According to LAK on r²SCAN geometries, an O atom (bonded to 2 In, 1 Ga and 1 Zn; 2.87 Å from the defect) at an O vacancy holding two H (charge +2; as one H on metal and a hydroxyl; the missing O was bonded to 2 In and 1 Ga; nearest metals Ga at 1.9 Å, In at 2.0 Å, In at 2.3 Å, Ga at 3.3 Å and Zn at 3.6 Å) in amorphous InGaZnO<sub>4</sub> generated with a cooling rate of 3 K/ps (remark: such values missed their lab check; a learned potential made the glass) has a NQCC C_Q for ¹⁷O of 2.40 MHz.